Simulation summary

Interstitial Co (Co_i) in monoclinic hafnium oxide [P21/c] (overall spin moment 2 μB when the defect charge is +3, 1 μB when it is +2) was studied in DFT-HSE06 (remark: the host also self-traps holes; such energies were too low in their lab check), where its vertical emission energy if radiative (hole capture at charge +2) equals 0.18 eV and its vertical photoionization energy (hole release from charge +3) equals 1.92 eV.
Within RPBE, Sn cluster with 5 atoms on Ta(110) (lowest-lying isomer found, unreacted with the support) (remark: the same calculation in r2SCAN+rVV10 missed its lab check) is found to have a binding energy per atom against isolated adatoms (positive if bound) of 0.24 eV, an energy to detach one atom as an isolated adatom of 0.13 eV, a binding energy per atom against free atoms (positive if bound) of 3.83 eV and an energy to split into adsorbed clusters of 3 and 2 atoms of 0.34 eV.